1. Ta6CrOsRu4 (Immm): PET-OMat-S (machine-learned potential) formation enthalpy -0.30 eV per atom
2. indium lead fluoride In2PbF4 (I4/mmm): HLE17 direction-averaged hole mass mh (harmonic mean) 2.167 m_0, median optical excitation energy 5.000 eV
3. Ta3W2Mo3 intermetallic (Immm), +0.8% axial strain in the [010] direction: DFT-PBEsol density of states within about 0.2 eV of the Fermi energy 0.457 states/eV per atom, ΔE vs. the undeformed cell 0.886 meV/atom, uniaxial stress (tension positive) 2.357 GPa
4. Cd3Mg3S4Se2 (C2/m): DFT-r2SCAN (remark: doubtful) average electron effective mass 0.28 m_0
5. Ba3As2S8 (P-3m1), -1.5% isotropic strain within the (0001) plane: DFT-PBEsol direction-averaged hole mass mh (harmonic mean) 0.602 m_0, median optical excitation energy 5.602 eV, ΔE vs. the undeformed cell 3.499 meV/atom, mean in-plane stress σ∥ (positive = tensile) -1.430 GPa
6. Ti3Re8Al intermetallic (P3m1), +1.5% isotropic strain within the (0001) plane: DFT-PBEsol (remark: doubtful: the average over energy may be far from the value at the Fermi level itself, and can even change the other way) density of states within about 0.4 eV of the Fermi energy 0.831 states/eV per atom
7. potassium scandium selenide KScSe2 (P3m1): DFT-PBEsol formation enthalpy -1.53 eV per atom
8. yttrium lutetium nitride YLuN2 (P-3m1), pressurized to 8 GPa: optB88-vdW cell volume per atom 13.4 Å3/atom
9. LuAlTa2N4O2 (Fmm2): DFT-HSE06 (remark: doubtful: it includes the strain energy of another functional's geometry) formation enthalpy -1.51 eV per atom
10. monoclinic NiCo2Se4 (C2/m): PBEsol+DMFT largest long-lived d-shell local moment in the paramagnetic state 0.242 Bohr magnetons, highest instantaneous on-site magnetic moment of the d electrons 1.375 Bohr magnetons, quasiparticle mass enhancement 1/Z 1.442
11. ordered GaSe0.5S0.5 (P-6m2): DFT (LDA) formation enthalpy -0.63 eV per atom
12. ScPt5In2 intermetallic (I4/mmm): DFT-r2SCAN density of states within about 0.2 eV of the Fermi energy 0.264 states/eV per atom